Computed values

With LDA on r2SCAN+rVV10 geometries, we obtain for a freestanding (-111)-oriented monoclinic ZrO2 (P21/c) thin film with a thickness of 6 cation layers (neodymium doping in the innermost layers, 2 Nd in place of Zr plus 1 O vacancy per 44 Å², bare surfaces) (remark: not checked against measurements) a solution energy of Nd taking up hexagonal Nd2O3 and giving off monoclinic ZrO2 of 0.646 eV per Nd and an absolute change in vacuum-level offset upon doping of 0.26 eV.
With one-shot HSE06 on r2SCAN+rVV10 orbitals and geometries, we obtain for a freestanding (001)-oriented monoclinic HfO2 (P21/c) thin film with a thickness of 6 cation layers (2×1 cell, bare, 2 Nd on Hf sites and 1 O vacancy per 53 Å² cell, dopants in the middle layers) (remark: not checked against measurements; the doped film is only metastable) a solution energy of Nd taking up hexagonal Nd2O3 and giving off monoclinic HfO2 of 0.828 eV per Nd.
With PBEsol on r2SCAN+rVV10 geometries, we obtain for a free-standing (100) slab of polar orthorhombic (Pca21) Hf0.5Zr0.5O2 with 6 cation layers (polar axis c, Hf and Zr in alternating planes, 1×2 cell, bare, doped with 2 Nd for Hf and 1 O vacancy per 51 Å² cell, dopants in the outermost cation layer at the face with the lower vacuum level before doping) (remark: not checked against measurements; the doped film is only metastable) a solution energy of Nd taking up hexagonal Nd2O3 and giving off monoclinic HfO2 of -0.227 eV per Nd and a vacuum-level step of the doped film minus that of the undoped film (each as the originally higher-level face minus the other) of 1.63 eV.